Crystal, Symmetry, Case, Method, HSE06 lattice thermal conductivity κ_lat in the c direction at 300 K from the phonon Boltzmann equation [W/mK]
SiNCl, Pca21, temperature: 300, HSE06+D3, 22.09
ZnAlSbTe, Pmn2₁, "temperature: 300, grain: 20", HSE06 hybrid DFT, 13.45
CuRhSnS₄, P4₁22, temperature: 300, HSE06 hybrid DFT, 6.24
T2-MgAl₂C₂, -, temperature: 300, HSE06 hybrid DFT, 15.04